DFT results

single Zn atom on freestanding 1H-WSe2 monolayer with an Se divacancy formed by removing the top and bottom Se atoms of one column, where it lands by r2SCAN+rVV10 (remark: this method missed its lab check) -> distance from the sheet's mid-plane 2.31 Å
Mg single atom on suspended monolayer h-BN with a single V_B defect, where it lands by r2SCAN+rVV10 (remark: this method missed its lab check) -> distance from the sheet's mid-plane 1.29 Å
one Ir atom on free-standing monolayer 1H-NbS2 with two S vacancies, one in each face and as close as they can be, at the transition state for passing through by rev-vdW-DF2 -> distance from the sheet's mid-plane 0.00 Å, Bader charge of Ir -0.88 e, shortest Ir-Nb distance 2.37 Å, deformation energy of the sheet 0.95 eV
single Sb atom on freestanding monolayer h-BN with a tetravacancy (one B and its three nearest neighbours missing), at the transition state for passing through by r2SCAN+rVV10 -> distance from the sheet's mid-plane 0.06 Å, Bader charge of Sb -0.11 e, Hirshfeld moment of Sb 0.07 μB, net spin moment 1 μB, shortest Sb-B distance 2.17 Å, deformation energy of the sheet 5.67 eV
one Y atom on freestanding single-layer graphene hosting a DV(555-777) defect, where it lands by r2SCAN+rVV10 (remark: this method missed its lab check; an electronic state is unsure) -> distance from the sheet's mid-plane 1.79 Å
one Ag atom on a defect-free, freestanding hexagonal SiO2 bilayer, at the transition state for passing through by r2SCAN+rVV10 -> distance from the sheet's mid-plane 2.33 Å, Bader charge of Ag 0.13 e, Hirshfeld moment of Ag 0.51 μB, net spin moment 1 μB, shortest Ag-O distance 2.71 Å, shortest Ag-Si distance 3.14 Å
one V atom on freestanding single-layer h-BN with an isolated B monovacancy, at the transition state for passing through by r2SCAN+rVV10 -> distance from the sheet's mid-plane 0.06 Å, Bader charge of V 1.58 e, Hirshfeld moment of V 1.78 μB, net spin moment 2 μB, shortest V-N distance 1.79 Å, shortest V-B distance 2.52 Å
one Hf atom on a free-standing 1H-MoSe2 sheet with an isolated Mo vacancy, at its deepest site by r2SCAN+rVV10 -> distance from the sheet's mid-plane 0.00 Å, Bader charge of Hf 1.87 e, Hirshfeld moment of Hf 0.17 μB, net spin moment 2 μB, shortest Hf-Se distance 2.61 Å, shortest Hf-Mo distance 3.31 Å
one Ne atom + pristine 1L-WS2 (1H phase, no substrate), in its physisorption well by r2SCAN+rVV10 -> distance from the sheet's mid-plane 4.51 Å, Bader charge of Ne -0.01 e, shortest distance from the guest Ne to the sheet's S 3.47 Å, largest displacement of an atom of the sheet 0.00 Å, net spin moment 0.00 μB
one F atom on free-standing graphene with a six-atom hole (one ring) whose 6 rim atoms each carry one H, at the transition state for passing through by r2SCAN+rVV10 (remark: the top is no saddle, but the path's highest minimum) -> distance from the sheet's mid-plane 0.21 Å, Bader charge of F -0.83 e, magnetic moment in the PAW sphere of F 0.00 μB, shortest distance from the guest F to the sheet's H 1.80 Å, largest displacement of an atom of the sheet 0.06 Å, deformation energy of the sheet 0.04 eV
one Co atom on a free-standing graphene membrane with an O-substituted one-ring nanopore (6 C atoms missing, 6 rim atoms replaced by O), where it lands by r2SCAN+rVV10 (remark: this method missed its lab check) -> distance from the sheet's mid-plane 0.47 Å
one Mo atom on free-standing monolayer 1H-MoS2 with two S vacancies, one in each face and as close as they can be, at the transition state for passing through by r2SCAN+rVV10 -> distance from the sheet's mid-plane 0.40 Å, Bader charge of Mo 0.26 e, Hirshfeld moment of Mo 0.00 μB, net spin moment 0 μB, shortest Mo-Mo distance 2.19 Å, shortest Mo-S distance 2.67 Å